Computed values

Crystal  Symmetry  System  Theory  Remark  Surface energy [J/m²]
LuNi  Pnma  (010) surface, 6.0 Å film  r²SCAN+rVV10  -  1.76
Rb2PdH4 (rubidium palladium hydride)  I4/mmm, tetragonal  (1 0 0) face, 12.0 Å film  DFT (r2SCAN)  -  0.23
Fe3AlSi2 (iron aluminum silicide)  P4/mmm, tetragonal  (1 1 0) face, 3.9 Å film  DFT (r2SCAN)  -  1.78
Ba4SbTe2Cl  I4/mmm, tetragonal  (1 0 0) face, 3.4 Å film  DFT (PBEsol)  -  0.37
intermetallic VNi3  P63/mmc, hexagonal  (0001) face, 8.2 Å film  MACE-MPA-0 (machine-learned potential)  -  2.33
Cr3NAs  I4/mcm  (100) surface, 5.3 Å film  DFT (PBEsol)  doubtful: the cells may be in different spin or electronic states, so their differences needn't come from the stated change  1.77
La2Pd2Ge  P4/mbm  (101) surface, 10.6 Å film  DFT (PBEsol)  -  1.05
Sr3RuC4 (strontium ruthenium carbide)  C2/m, monoclinic  (0 1 0) face, 9.4 Å film  DFT (r2SCAN)  -  1.21
intermetallic Ta4NbW  P4/mmm, tetragonal  (1 1 0) face, 9.2 Å film  DFT (PBEsol)  -  2.68
intermetallic InSn  P-6m2, hexagonal  (11-20) face, 9.7 Å film  DFT (PBEsol)  doubtful  0.52
Hg3MgS3Se  R3m, rhombohedral  (11-20) face, 6.3 Å film  r²SCAN+rVV10  doubtful: it includes the strain energy of another functional's geometry  0.45
PdAgS4 (palladium silver sulfide)  P2/c, monoclinic  (0 1 0) face, 7.7 Å film  DFT (r2SCAN)  -  0.23
LaScO3 (lanthanum scandium oxide)  P21/m, monoclinic  (0 0 1) face, 19.2 Å film  SevenNet-l3i5+D3(BJ) (machine-learned potential)  -  0.80
Co2AgCu  I4/mmm  (100) surface, 8.9 Å film  hybrid DFT (HSE06)  doubtful: it includes the strain energy of another functional's geometry  1.17
CoMnS3 (cobalt manganese sulfide)  P21/m, monoclinic  (0 1 0) face, 8.2 Å film  DFT (PBEsol)  doubtful  0.80
VCoSi (vanadium cobalt silicide)  P63mc, hexagonal  (11-20) face, 3.9 Å film  DFT (r2SCAN)  -  2.50